Crystal & Case & Theory & Remark & Total electron-impact ionization cross section at 10 eV [Å²] & Total electron-impact ionization cross section at 12 eV [Å²] & Total electron-impact ionization cross section at 15 eV [Å²] & Total electron-impact ionization cross section at 20 eV [Å²] & Total electron-impact ionization cross section at 30 eV [Å²] & Total electron-impact ionization cross section at 50 eV [Å²] \\
\hline
gaseous GeCl3(NEt2) & name: trichloro(diethylamino)germane & binary-encounter-Bethe (BEB) theory on Hartree-Fock orbitals with an ωB97M-V threshold & not checked against measurements & 0.159 & 0.455 & 2.19 & 7.57 & 15.5 & 22.3 \\